Computed values

one-shot HSE06 on r2SCAN+rVV10 orbitals and geometries gives a vacuum-separated HfO$_2$ (011) slab containing 8 cation layers and constructed from the monoclinic structure (space group P21/c) (2 F in place of one O, substitution density 3 per 37 Å² on each surface) (remark: not checked against measurements; the k-mesh can miss a band edge) an ionisation energy (mean of both faces) of 10.67 eV, an electron affinity (mean of both faces) of 4.58 eV and a calculated band gap (counting any surface states) of 6.09 eV.